Simulation summary

InRu4Nb3 [R-3m] / r2SCAN / calculated band gap 0.00 eV